DFT results

Formula, System, Theory, Remark, "Impurity segregation energy from substitutional solution in bulk ruthenium, energetically most favourable site (negative if bound) [eV]"
Ge solute at the (11-24)[1-100] symmetrical tilt grain boundary in hcp Ru, area per solute atom of 0.65 nm², GGA-PBEsol, the same calculation in r2SCAN missed its lab check, -1.08